DFT results

1. Ni_4 on clean RuO2(110), most stable configuration found, no reaction with the surface: RPBE (remark: the same calculation in r2SCAN+rVV10 missed its lab check; the slab's magnetism may be an artefact) binding energy per atom against isolated adatoms (positive if bound) 0.56 eV, energy per atom relative to the bulk metal 0.95 eV, binding energy per atom against free atoms (positive if bound) 3.19 eV
2. 5-atom Cu cluster on the bare, p(2×2)-reconstructed Si(100) surface with buckled dimers, most stable configuration found, no reaction with the surface: rev-vdW-DF2 (remark: the same calculation in r2SCAN+rVV10 missed its lab check; may include a change of the surface itself; an atom lies within the surface; includes the cost of raising sunken adatoms to the surface; the intact adatom is only metastable; rests on an intact structure that is metastable against reacting with the surface) binding energy per atom against isolated adatoms (positive if bound) 0.21 eV, energy to detach one atom as an isolated adatom 0.28 eV
3. Zn_5 cluster adsorbed on Cu(100), most stable configuration found, no reaction with the surface: RPBE (remark: the same calculation in r2SCAN+rVV10 missed its lab check; a larger cell may hold a lower, longer shape) binding energy per atom against isolated adatoms (positive if bound) 0.07 eV, energy to detach one atom as an isolated adatom 0.12 eV, energy per atom relative to the bulk metal -0.17 eV, binding energy per atom against free atoms (positive if bound) 0.91 eV, energy to split into adsorbed clusters of 3 and 2 atoms 0.10 eV
4. a 3-atom Mg cluster on α-cristobalite SiO2(101) with 2.4 OSiMe3 and 2.4 OH per nm², lowest form found, unreacted with the surface: r2SCAN+rVV10 (remark: this method missed its lab check; an atom lies within the surface; may include a change of the surface itself; includes the cost of raising sunken adatoms to the surface) binding energy per atom against isolated adatoms (positive if bound) 0.25 eV, energy to detach one atom as an isolated adatom 0.64 eV